DFT results

tetragonal Lu1 Ni4 P2 [P4₂/mnm], (001) facet, 8.9 Å thick film
functional: PBEsol
average nearest-neighbour interatomic distance: 2.292 Å
slab thickness between the outermost nuclei: 7.186 Å
minimum nearest-neighbour distance: 2.179 Å